Simulation summary

- adsorbate-free Ru (0001) facet, surface Ru atom (bonded to 9 Ru, and to S of the adsorbate; 0.1 Å above the adsorbate-free surface's top heavy atom; one of 2 alike) beside reacted SF4 (split into F3S (on Ru) and F (on Ru)), coverage 0.99 per nm²: r2SCAN ΔSCF on r2SCAN+rVV10 geometries (remark: its lab check passed, but had no case like this; other products may be lower) Ru 3d5/2 XPS peak position on a Fermi-referenced binding-energy scale calibrated with one measured line 279.70 eV, ruthenium 3d5/2 core-electron binding energy shift (ΔCEBE) from the same level in the substrate -0.30 eV, Ru 3d5/2 XPS shift due to initial-state effects, measured from the substrate's own peak -0.33 eV, final-state contribution to the Ru 3d5/2 core-level shift relative to the substrate peak 0.03 eV